Computed values

Calculations on Pt substituting for Al (site 2 of 2) in CaAl2O4 (space group P21/m) (12.5% Pt) with CAM-B3LYP (remark: doubtful) yield a calculated widest band gap in the vicinity of the Fermi level of 5.848 eV.
Calculations on a S atom occupying a Br lattice site (site 3 of 3) in Sc₂H₂ClBr₃ (space group P3m1) (1/12 substitution) with HSE06+D3(BJ) yield a calculated widest band gap in the vicinity of the Fermi level of 3.040 eV and a calculated occupied-unoccupied gap of 0.221 eV.
Calculations on Ga substituting for Hf in HfV2MoO10 (space group Pmn21) (1 in 4) with DD-r2SCANH yield a calculated widest band gap in the vicinity of the Fermi level of 3.072 eV, a calculated occupied-unoccupied gap of 3.072 eV, a net magnetic moment of the simulation cell (spin only) of 1 μB and a maximum site-projected spin moment of 0.555 μB.
With HISS, we obtain for a (110) film of MnNi3Ga (about 8 Å thick (on the ordered crystal's own axes), with Au for the outermost Ni) a D(E) averaged from about 0.2 eV below to about 0.2 eV above E_F of 0.267 states/eV per atom, a spin polarisation near the Fermi level of 13.11 % and a maximum site-projected spin moment of 4.227 μB.
With PBEsol, we obtain for SrMg₂Pt (space group Cmcm) (remark: without LO-TO splitting) a maximum zone-center phonon frequency (no LO-TO splitting) of 267 cm⁻¹.
With r2SCAN+rVV10, we obtain for CeTi₂O₆(11-20) (space group P-31m) (slab thickness = 10.1 Å) an ionization potential (IP) of 7.35 eV.
With TASK, we obtain for monoclinic ZnMoO₄(110) (slab thickness = 3.6 Å) an electron affinity χ of 3.56 eV.
Calculations on Hf₄FeSi (space group P4/mcc) with SevenNet-l3i5 (machine-learned potential) yield a Hill-averaged shear modulus G_H of 24.47 GPa, a Young's modulus (Voigt–Reuss–Hill average) of 69.34 GPa, a C11 of 177.1 GPa, a C12 of 126.5 GPa, a C13 of 125.3 GPa and a C33 of 150.1 GPa.
With r2SCAN, we obtain for a neutral Sc monovacancy (site 1 of 3) in Sc₃ZrO₆ (space group P2₁/m) (40-atom host supercell, chemical potentials taken from the elemental phases) an energy of formation of 3.56 eV.
Calculations on MoPtPdNi(110) (space group P4mm) (slab thickness = 7.7 Å) with HSE06 yield a WF of 4.72 eV.
Calculations on Ti₂N₂O(010) (space group Cmc2₁) (slab thickness = 12.0 Å) with HSE06 yield a calculated smallest valence-to-conduction band gap at the same k-point of 3.220 eV.
Calculations on SrAu2Ga2 (space group Cmme) with r2SCAN+D3(BJ)-ATM yield a D(E) averaged from about 0.4 eV below to about 0.4 eV above E_F of 0.409 states/eV per atom.